{"compound": "MgLa2Sb4", "space_group": "P-4m2", "method": "vdW-DF-cx", "net moment [μB/atom]": 0.00}
{"compound": "CdPdLa", "space_group": "P-62m", "method": "r²SCAN", "net moment [μB/atom]": 0.00}
{"compound": "Al2C", "space_group": "P6_3/mmc", "method": "r²SCAN", "net moment [μB/atom]": 0.00}
{"compound": "SnCdAg2Te4", "space_group": "I-42m", "method": "r²SCAN", "net moment [μB/atom]": 0.00}